{"formula": "Ni2Rh", "sg": "P-3m1", "xc": "DFT (PBE)", "density [g/cm³]": 9.936, "mean distance to the nearest neighbour [Å]": 2.531, "lattice constant a [Å]": 2.611, "lattice constant c [Å]": 6.237, "mean distance from the Ni site to its 12 nearest neighbours [Å]": 2.580}
{"formula": "Pd3Pt2Fe2", "sg": "I4/mmm", "xc": "DFT (PBE)", "density [g/cm³]": 13.37, "mean distance to the nearest neighbour [Å]": 2.669, "lattice constant a [Å]": 2.768, "lattice constant c [Å]": 26.61, "mean distance from the Pd site to its 12 nearest neighbours [Å]": 2.801}
{"formula": "MoNbCN", "sg": "Pmm2", "xc": "DFT (PBE)", "density [g/cm³]": 8.479, "mean distance to the nearest neighbour [Å]": 2.177}
{"formula": "PtCo3Mn2", "sg": "Cmmm", "xc": "DFT (PBEsol)", "density [g/cm³]": 11.34, "mean distance to the nearest neighbour [Å]": 2.431, "lattice constant a [Å]": 4.079, "lattice constant b [Å]": 12.15, "lattice constant c [Å]": 2.848, "mean distance from the Mn site to its 14 nearest neighbours [Å]": 2.637}
{"formula": "SnO", "sg": "Cmce", "case": "started as Cmc21", "experiment": "SnO (tetragonal, P4/nmm): density = 6.45 g/cm³ (298 K)", "xc": "r2SCAN+D3(BJ)", "density [g/cm³]": 6.284, "mean distance to the nearest neighbour [Å]": 2.136, "lattice constant a [Å]": 4.504, "lattice constant b [Å]": 5.197, "lattice constant c [Å]": 12.17, "shortest distance from Sn to another atom [Å]": 2.136}
{"formula": "Cs3SbAsBr9", "sg": "P3m1", "xc": "DFT (PBE)", "density [g/cm³]": 3.987, "mean distance to the nearest neighbour [Å]": 2.963, "lattice constant a [Å]": 8.036, "lattice constant c [Å]": 9.791, "mean distance from the Br site to its first shell of neighbours [Å]": 2.773}
{"formula": "ilmenite sodium metabismuthate", "experiment": "density = 6.5 g/cm³ (given as relative density), a = 5.567, c = 15.989 Å (ilmenite, powder neutron diffraction)", "xc": "DFT (PBEsol)", "density [g/cm³]": 6.396, "mean distance to the nearest neighbour [Å]": 2.159, "lattice constant a [Å]": 5.613, "lattice constant c [Å]": 15.99, "mean distance from the Bi site to its 6 nearest neighbours [Å]": 2.135}
{"formula": "Mo3Ti", "sg": "Cmmm", "xc": "DFT (PBE)", "density [g/cm³]": 8.775, "mean distance to the nearest neighbour [Å]": 2.717, "lattice constant a [Å]": 3.161, "lattice constant b [Å]": 4.529, "lattice constant c [Å]": 8.876, "mean distance from the Ti site to its 8 nearest neighbours [Å]": 2.750}
{"formula": "chalcopyrite silver aluminum disulfide", "experiment": "density = 3.94 g/cm³ (chalcopyrite), a = 5.707, c = 10.28 Å (chalcopyrite, 298 K)", "xc": "r2SCAN meta-GGA", "density [g/cm³]": 3.903, "mean distance to the nearest neighbour [Å]": 2.333, "lattice constant a [Å]": 5.723, "lattice constant c [Å]": 10.34, "mean distance from the Al site to its 4 nearest neighbours [Å]": 2.256}
{"formula": "WCrO6", "sg": "Cmmm", "xc": "r2SCAN meta-GGA", "density [g/cm³]": 4.961, "mean distance to the nearest neighbour [Å]": 1.816, "lattice constant a [Å]": 7.201, "lattice constant b [Å]": 12.43, "lattice constant c [Å]": 7.446, "mean distance from the Cr site to its 6 nearest neighbours [Å]": 1.815}
{"formula": "Sn2LaKO6", "sg": "P4/mmm", "xc": "DFT-LDA", "density [g/cm³]": 6.507, "mean distance to the nearest neighbour [Å]": 2.166, "lattice constant a [Å]": 4.011, "lattice constant c [Å]": 8.111, "mean distance from the Sn site to its 6 nearest neighbours [Å]": 2.029}
{"formula": "LuCaB6C6", "sg": "R3m", "xc": "DFT (PBEsol)", "density [g/cm³]": 4.367, "mean distance to the nearest neighbour [Å]": 1.653, "lattice constant a [Å]": 7.349, "lattice constant c [Å]": 8.585, "mean distance from the Ca site to its 6 nearest neighbours [Å]": 2.477}
{"formula": "rubidium fluosilicate", "sg": "Fm-3m", "experiment": "density = 3.3383 g/cm³ (293 K), a = 8.47 Å (J1_1 (K2PtCl6 type), diffraction)", "xc": "DFT (PBEsol)", "density [g/cm³]": 3.509, "mean distance to the nearest neighbour [Å]": 1.996, "lattice constant a [Å]": 8.399, "mean distance from the Rb site to its 12 nearest neighbours [Å]": 2.995}
{"formula": "lanthanum orthotantalate", "sg": "P21", "xc": "DFT (PBEsol)", "density [g/cm³]": 8.529, "mean distance to the nearest neighbour [Å]": 2.057, "lattice constant a [Å]": 5.265, "lattice constant b [Å]": 5.210, "lattice constant c [Å]": 5.465, "β of the conventional cell [°]": 94.32}
{"formula": "ordered NaIn0.5Al0.5", "sg": "F-43m", "xc": "DFT (PBEsol)", "density [g/cm³]": 3.482, "mean distance to the nearest neighbour [Å]": 3.075, "lattice constant a [Å]": 7.102, "mean distance from the Al site to its 8 nearest neighbours [Å]": 3.075}
{"formula": "NbV3S4Se4", "sg": "P-6m2", "xc": "PBE+D3(BJ)", "density [g/cm³]": 5.173, "mean distance to the nearest neighbour [Å]": 2.433, "lattice constant a [Å]": 3.259, "lattice constant c [Å]": 24.07, "mean distance from the Nb site to its 6 nearest neighbours [Å]": 2.456}
{"formula": "Pb3HfSn2O9", "sg": "Cmmm", "xc": "r2SCAN meta-GGA", "density [g/cm³]": 9.529, "mean distance to the nearest neighbour [Å]": 2.188, "lattice constant a [Å]": 5.780, "lattice constant b [Å]": 17.36, "lattice constant c [Å]": 4.105, "mean distance from the Sn site to its 6 nearest neighbours [Å]": 2.044}
{"formula": "Pt3PbS4", "sg": "Pmmm", "xc": "DFT-LDA", "density [g/cm³]": 9.360, "mean distance to the nearest neighbour [Å]": 2.354, "lattice constant a [Å]": 3.439, "lattice constant b [Å]": 3.555, "lattice constant c [Å]": 13.36, "mean distance from the Pb site to its 4 nearest neighbours [Å]": 2.817}
{"formula": "SnMgO2", "sg": "P4mm", "xc": "PBE+D3(BJ)", "density [g/cm³]": 4.251, "mean distance to the nearest neighbour [Å]": 2.055, "lattice constant a [Å]": 3.865, "lattice constant c [Å]": 4.577, "mean distance from the Mg site to its 4 nearest neighbours [Å]": 2.001}
{"formula": "CuIr2", "sg": "P4/mmm", "xc": "DFT (PBEsol)", "density [g/cm³]": 16.55, "mean distance to the nearest neighbour [Å]": 2.450, "lattice constant a [Å]": 3.849, "lattice constant c [Å]": 3.034, "mean distance from the Ir site to its 4 nearest neighbours [Å]": 2.450}
{"formula": "GaInAl2O6", "sg": "R3", "xc": "DFT (PBEsol)", "density [g/cm³]": 5.654, "mean distance to the nearest neighbour [Å]": 1.922, "lattice constant a [Å]": 5.035, "lattice constant c [Å]": 13.43, "mean distance from the Al site to its 6 nearest neighbours [Å]": 1.942}
{"formula": "Pd3Cd4", "sg": "C2/m", "xc": "DFT (PBE)", "density [g/cm³]": 8.635, "mean distance to the nearest neighbour [Å]": 2.755, "lattice constant a [Å]": 12.74, "lattice constant b [Å]": 4.484, "lattice constant c [Å]": 5.454, "β of the conventional cell [°]": 108.4}
{"formula": "gallium(III) antimonide", "sg": "P6/mmm", "experiment": "GaSb (F-43m): density = 5.6137 g/cm³ (single crystal, 298 K)", "xc": "r2SCAN meta-GGA", "density [g/cm³]": 6.606, "mean distance to the nearest neighbour [Å]": 2.887, "lattice constant a [Å]": 3.102, "lattice constant c [Å]": 5.774, "mean distance from the Ga site to its 8 nearest neighbours [Å]": 3.049}
{"formula": "PbZrSr2O6", "sg": "P4/mmm", "xc": "DFT (PBE)", "density [g/cm³]": 6.273, "mean distance to the nearest neighbour [Å]": 2.269, "lattice constant a [Å]": 4.232, "lattice constant c [Å]": 8.419, "mean distance from the Pb site to its 6 nearest neighbours [Å]": 2.128}